According to the study of a defect (r2SCAN, against HSE06's band edges), Si on Ga's site in In2GaAlAs4 (I-4) has a ΔEf of the defect at midgap under optimal growth conditions for its formation of 0.10 eV. At the the study of a defect (r2SCAN+rVV10, against HSE06's band edges) level, C on the N site (C_{N}) in Zn(N₃)₂ (P2₁/c) shows a ΔEf of the defect at midgap under optimal growth conditions for its formation of 0.16 eV. According to the study of a defect (r2SCAN, against HSE06's band edges), the H interstitial (Hᵢ) in LaAuO₂ (R3̄m) has a ΔEf of the defect at midgap under optimal growth conditions for its formation of 1.66 eV. At the the study of a defect (r2SCAN, against HSE06's band edges) level, the Ag interstitial (Agᵢ) in CaGa₂O₄ (P2₁/c) shows a ΔEf of the defect at midgap under optimal growth conditions for its formation of 1.07 eV and a mid-gap formation enthalpy ΔHf of the Ag interstitial (Δμ_Ag = 0 relative to the element) of 1.07 eV. At the the study of a defect (r2SCAN+rVV10, against HSE06's band edges) level, Se on the Br site (Se_{Br}) in AlPaBr₆Cl₂ (C2) shows a ΔEf of the defect at midgap under optimal growth conditions for its formation of 1.35 eV. According to the study of a defect (r2SCAN, against HSE06's band edges, with one trapped carrier's self-interaction removed), the H interstitial (Hᵢ) in tetragonal Zn₂TiO₄ has a ΔEf of the defect at midgap under optimal growth conditions for its formation of 0.46 eV. At the the study of a defect (r2SCAN+rVV10, against HSE06's band edges) level, the H interstitial (Hᵢ) in AgBe₂InTe₄ (I4̄) shows a ΔEf of the defect at midgap under optimal growth conditions for its formation of 1.96 eV. At the the study of a defect (r2SCAN+rVV10, against HSE06's band edges, with one trapped carrier's self-interaction removed) level, P on the S site (P_{S}) in LiScS₂ (R3̄m) shows a ΔEf of the defect at midgap under optimal growth conditions for its formation of 1.26 eV. At the the study of a defect (r2SCAN, against HSE06's band edges) level, Zn on the Ga site (Zn_{Ga}) in LiCuGa₂O₄ (P3̄m1) shows a ΔEf of the defect at midgap under optimal growth conditions for its formation of 0.00 eV. According to the study of a defect (r2SCAN, against HSE06's band edges), interstitial H in CsGaTe2 (C2/c) has a ΔEf of the defect at midgap under optimal growth conditions for its formation of 1.82 eV. According to the study of a defect (r2SCAN+rVV10, against HSE06's band edges), the H interstitial (Hᵢ) in Na₃Li₃Sb₂ (P3m1) has a ΔEf of the defect at midgap under optimal growth conditions for its formation of 0.97 eV. According to the study of a defect (r2SCAN, against HSE06's band edges), the Co interstitial (Coᵢ) in BeAl₂SiN₄ (Pmn2₁) has a ΔEf of the defect at midgap under optimal growth conditions for its formation of 5.51 eV and a mid-gap formation enthalpy ΔHf of the Co interstitial (Δμ_Co = 0 relative to the element) of 5.51 eV. According to the study of a defect (r2SCAN+rVV10, against HSE06's band edges), interstitial H in cubic BAs (F-43m) has a ΔEf of the defect at midgap under optimal growth conditions for its formation of 3.06 eV. According to the study of a defect (r2SCAN, against HSE06's band edges), interstitial F in AlAsO4 (P2/c) has a ΔEf of the defect at midgap under optimal growth conditions for its formation of 5.69 eV and a mid-gap formation enthalpy ΔHf of the F interstitial (Δμ_F = 0 relative to the element) of 2.84 eV. At the the study of a defect (r2SCAN+rVV10, against HSE06's band edges) level, the H interstitial (Hᵢ) in InAl₇Sb₈ (C2) shows a ΔEf of the defect at midgap under optimal growth conditions for its formation of 1.63 eV. At the the study of a defect (r2SCAN, against HSE06's band edges) level, interstitial H in Ag5Al25Se2S38 (C2) shows a ΔEf of the defect at midgap under optimal growth conditions for its formation of 1.88 eV.